Computed values

Crystal  Space group  Case  Functional  Result
monoclinic Ca2BiGaO6  P2_1/c, no. 14  vacant Ca site  hybrid DFT (HSE06)  (2+/4+) transition level above the valence band 0.41 eV; (2+/4+) transition level below the conduction band 2.34 eV; (2-/2+) transition level above the valence band 1.57 eV; (2-/2+) transition level below the conduction band 1.17 eV
rhombohedral potassium hexafluoroarsenate  R-3m, no. 166  O at the F position  r²SCAN with HSE06 band edges  emission FWHM at 300 K for hole capture in charge state -1 0.87 eV